Within PBEsol, WTcIr2 (Pmm2, No. 25) is found to have a phonon-limited resistivity at 300 K along the best direction of 8.28 μΩ cm, a ratio of the highest to the lowest resistivity by direction of 1.24, a phonon-limited resistivity at 77 K by Ziman's formula of 1.11 μΩ cm, a rise of the phonon-limited resistivity with temperature at 300 K of 0.37 % per K, a Drude lifetime of the electrons at 300 K of 14.7 fs and a plasma energy in PBEsol of 6.09 eV.
LaRu2Si2 (I4/mmm) was studied in r2SCAN, where its phonon-limited resistivity at 300 K along the best direction equals 10.08 μΩ cm, its ratio of the highest to the lowest resistivity by direction equals 2.46, its phonon-limited resistivity at 77 K by Ziman's formula in r2SCAN equals 2.39 μΩ cm, its rise of the phonon-limited resistivity with temperature at 300 K in r2SCAN equals 0.38 % per K, its Drude lifetime of the electrons at 300 K in r2SCAN equals 16.7 fs and its plasma energy in r2SCAN equals 4.19 eV.
Within PBEsol, RhSn (P-62m, No. 189) is found to have a phonon-limited resistivity at 300 K along the best direction of 2.31 μΩ cm, a ratio of the highest to the lowest resistivity by direction of 18.80, a phonon-limited resistivity at 77 K by Ziman's formula of 1.12 μΩ cm, a rise of the phonon-limited resistivity with temperature at 300 K of 0.35 % per K, a Drude lifetime of the electrons at 300 K of 28.4 fs and a plasma energy in PBEsol of 5.24 eV.
Within PBEsol, Li2TaH5 (R-3m, No. 166) is found to have a phonon-limited resistivity at 300 K along the best direction of 53.13 μΩ cm, a ratio of the highest to the lowest resistivity by direction of 29.38, a phonon-limited resistivity at 77 K by Ziman's formula of 15.59 μΩ cm, a rise of the phonon-limited resistivity with temperature at 300 K of 0.38 % per K, a Drude lifetime of the electrons at 300 K of 4.1 fs and a plasma energy in PBEsol of 3.89 eV.
ThPaAl4 (F-43m, No. 216) was studied in PBEsol, where its phonon-limited resistivity at 300 K along the best direction equals 43.11 μΩ cm, its ratio of the highest to the lowest resistivity by direction equals 1.00, its phonon-limited resistivity at 77 K by Ziman's formula equals 8.69 μΩ cm, its rise of the phonon-limited resistivity with temperature at 300 K equals 0.35 % per K, its Drude lifetime of the electrons at 300 K equals 7.9 fs and its plasma energy in PBEsol equals 3.78 eV.
MgPd2Cd (P4/mmm, No. 123) was studied in PBEsol, where its phonon-limited resistivity at 300 K along the best direction equals 2.78 μΩ cm, its ratio of the highest to the lowest resistivity by direction equals 1.67, its phonon-limited resistivity at 77 K by Ziman's formula equals 0.72 μΩ cm, its rise of the phonon-limited resistivity with temperature at 300 K equals 0.35 % per K, its Drude lifetime of the electrons at 300 K equals 28.0 fs and its plasma energy in PBEsol equals 6.79 eV.
L12 ThIn3 was studied in PBEsol, where its phonon-limited resistivity at 300 K along the best direction equals 8.56 μΩ cm, its ratio of the highest to the lowest resistivity by direction equals 1.00, its phonon-limited resistivity at 77 K by Ziman's formula equals 1.77 μΩ cm, its rise of the phonon-limited resistivity with temperature at 300 K equals 0.34 % per K, its Drude lifetime of the electrons at 300 K equals 13.8 fs and its plasma energy in PBEsol equals 6.43 eV.
Within r2SCAN, K2Au (I4/mmm, No. 139) is found to have a phonon-limited resistivity at 300 K along the best direction of 36.21 μΩ cm, a ratio of the highest to the lowest resistivity by direction of 2.37, a phonon-limited resistivity at 77 K by Ziman's formula in r2SCAN of 10.98 μΩ cm, a rise of the phonon-limited resistivity with temperature at 300 K in r2SCAN of 0.336 % per K, a Drude lifetime of the electrons at 300 K in r2SCAN of 13.3 fs and a plasma energy in r2SCAN of 2.86 eV.
B2 IrAl (Pm-3m, No. 221) was studied in PBEsol, where its phonon-limited resistivity at 300 K along the best direction equals 3.39 μΩ cm, its ratio of the highest to the lowest resistivity by direction equals 1.00, its phonon-limited resistivity at 77 K by Ziman's formula equals 0.52 μΩ cm, its rise of the phonon-limited resistivity with temperature at 300 K equals 0.38 % per K, its Drude lifetime of the electrons at 300 K equals 74.8 fs and its plasma energy in PBEsol equals 4.39 eV.
Within PBEsol, CsNaHg4 (P6/mmm) is found to have a phonon-limited resistivity at 300 K along the best direction of 43.02 μΩ cm, a ratio of the highest to the lowest resistivity by direction of 3.34, a phonon-limited resistivity at 77 K by Ziman's formula of 13.97 μΩ cm, a rise of the phonon-limited resistivity with temperature at 300 K of 0.33 % per K, a Drude lifetime of the electrons at 300 K of 6.3 fs and a plasma energy in PBEsol of 3.73 eV.
ThSnSe (P4/nmm, No. 129) was studied in PBEsol, where its phonon-limited resistivity at 300 K along the best direction equals 8.21 μΩ cm, its ratio of the highest to the lowest resistivity by direction equals 14.52, its phonon-limited resistivity at 77 K by Ziman's formula equals 2.10 μΩ cm, its rise of the phonon-limited resistivity with temperature at 300 K equals 0.35 % per K, its Drude lifetime of the electrons at 300 K equals 20.9 fs and its plasma energy in PBEsol equals 4.44 eV.
Within PBEsol, Ru2AlSi (Fm-3m, No. 225) is found to have a phonon-limited resistivity at 300 K along the best direction of 6.74 μΩ cm, a ratio of the highest to the lowest resistivity by direction of 1.00 and a resistivity at 300 K of a square wire 8 nm wide of 15.7 μΩ cm.
Within r2SCAN, Li2ZnGe (P63/mmc, No. 194) is found to have a phonon-limited resistivity at 300 K along the best direction of 20.21 μΩ cm, a ratio of the highest to the lowest resistivity by direction of 4.81, a phonon-limited resistivity at 77 K by Ziman's formula in r2SCAN of 3.92 μΩ cm, a rise of the phonon-limited resistivity with temperature at 300 K in r2SCAN of 0.38 % per K, a Drude lifetime of the electrons at 300 K in r2SCAN of 24.1 fs and a plasma energy in r2SCAN of 2.72 eV.
LiZnGa2 (P4/mmm, No. 123) was studied in PBEsol, where its phonon-limited resistivity at 300 K along the best direction equals 6.17 μΩ cm, its ratio of the highest to the lowest resistivity by direction equals 1.16, its phonon-limited resistivity at 77 K by Ziman's formula equals 1.14 μΩ cm, its rise of the phonon-limited resistivity with temperature at 300 K equals 0.36 % per K, its Drude lifetime of the electrons at 300 K equals 8.2 fs and its plasma energy in PBEsol equals 9.62 eV.
Within PBEsol, ZrBe2 (P63/mmc) is found to have a phonon-limited resistivity at 300 K along the best direction of 37.93 μΩ cm, a ratio of the highest to the lowest resistivity by direction of 1.73, a phonon-limited resistivity at 77 K by Ziman's formula of 4.82 μΩ cm, a rise of the phonon-limited resistivity with temperature at 300 K of 0.43 % per K, a Drude lifetime of the electrons at 300 K of 17.1 fs and a plasma energy in PBEsol of 2.55 eV.
Within PBEsol, Ba2CuRhN2 (Pmmm) is found to have a phonon-limited resistivity at 300 K along the best direction of 5.71 μΩ cm, a ratio of the highest to the lowest resistivity by direction of 40.32, a phonon-limited resistivity at 77 K by Ziman's formula of 2.44 μΩ cm, a rise of the phonon-limited resistivity with temperature at 300 K of 0.403 % per K, a Drude lifetime of the electrons at 300 K of 27.4 fs and a plasma energy in PBEsol of 3.42 eV.
Within PBEsol, LaIrP (I41md, No. 109) is found to have a phonon-limited resistivity at 300 K along the best direction of 113.38 μΩ cm, a ratio of the highest to the lowest resistivity by direction of 1.02 and a resistivity at 300 K of a square wire 8 nm wide of 130.5 μΩ cm.
δ1-molybdenum mononitride was studied in PBEsol, where its phonon-limited resistivity at 300 K along the best direction equals 15.57 μΩ cm, its ratio of the highest to the lowest resistivity by direction equals 1.27 and its resistivity at 300 K of a square wire 8 nm wide equals 19.8 μΩ cm.
Within r2SCAN, CrB-type HfAl is found to have a phonon-limited resistivity at 300 K along the best direction of 14.76 μΩ cm, a ratio of the highest to the lowest resistivity by direction of 2.79, a phonon-limited resistivity at 77 K by Ziman's formula in r2SCAN of 4.54 μΩ cm, a rise of the phonon-limited resistivity with temperature at 300 K in r2SCAN of 0.36 % per K, a Drude lifetime of the electrons at 300 K in r2SCAN of 8.5 fs and a plasma energy in r2SCAN of 4.82 eV.
Ti4CNH2 (R-3m, No. 166) was studied in r2SCAN, where its phonon-limited resistivity at 300 K along the best direction equals 40.88 μΩ cm.
Within r2SCAN, Pd2AuIn (I4/mmm, No. 139) is found to have a phonon-limited resistivity at 300 K along the best direction of 2.80 μΩ cm, a ratio of the highest to the lowest resistivity by direction of 1.99, a phonon-limited resistivity at 77 K by Ziman's formula in r2SCAN of 0.83 μΩ cm, a rise of the phonon-limited resistivity with temperature at 300 K in r2SCAN of 0.35 % per K, a Drude lifetime of the electrons at 300 K in r2SCAN of 26.0 fs and a plasma energy in r2SCAN of 6.71 eV.
Within PBEsol, HfNbMo4 (P4/mmm, No. 123) is found to have a phonon-limited resistivity at 300 K along the best direction of 4.81 μΩ cm, a ratio of the highest to the lowest resistivity by direction of 2.07, a phonon-limited resistivity at 77 K by Ziman's formula of 0.73 μΩ cm, a rise of the phonon-limited resistivity with temperature at 300 K of 0.374 % per K, a Drude lifetime of the electrons at 300 K of 19.7 fs and a plasma energy in PBEsol of 6.53 eV.
CsLaHg4 (P6/mmm, No. 191) was studied in r2SCAN, where its phonon-limited resistivity at 300 K along the best direction equals 42.71 μΩ cm, its ratio of the highest to the lowest resistivity by direction equals 6.08, its phonon-limited resistivity at 77 K by Ziman's formula in r2SCAN equals 14.11 μΩ cm, its rise of the phonon-limited resistivity with temperature at 300 K in r2SCAN equals 0.34 % per K, its Drude lifetime of the electrons at 300 K in r2SCAN equals 6.6 fs and its plasma energy in r2SCAN equals 3.54 eV.
Within r2SCAN, CeRh (Cmcm, No. 63) is found to have a phonon-limited resistivity at 300 K along the best direction of 22.73 μΩ cm.